Calculated properties

Task: estimate the optB88-vdW//r2SCAN+rVV10 result for (cyclopentadienyl)tris(dimethylamido)hafnium adsorbed on a full inhibitor layer of (dimethylamino)dimethyl(octyl)silane (bound by SiMe2(nOct)(NMe2) → SiC12H28N* + ½ H2; 1.3 per nm²) on bare Cu(111) (1.48 nm² cell) (remark: not checked against measurements).
Answer: adsorption energy for molecular (undissociated) adsorption, negative if favourable -1.00 eV